DFT results

At the r²SCAN+rVV10 level, Na2PmPuTe4 (P2/m) shows a NN Pu–Te separation of 3.14 Å, a NN Pm–Te separation of 3.15 Å and a NN Na–Te separation of 3.23 Å.
According to r²SCAN+rVV10, orthorhombic CsBeScTe3 (#63) has a NN Be–Te separation of 2.46 Å, a NN Sc–Te separation of 2.91 Å and a NN Cs–Te separation of 3.79 Å.